Calculated properties

HSE06 hybrid DFT gives MgZn3TeS2Se in Amm2 a formation energy of -0.92 eV per atom.
PBEsol+DMFT gives lanthanum ruthenium carbide (LaRuC2) in Amm2 (in the LaCoC2 lattice) a largest persistent d-electron local moment in the paramagnet of 0.060 μB, a largest instantaneous d-electron local moment of 1.520 μB and a quasiparticle mass renormalization of 1.075.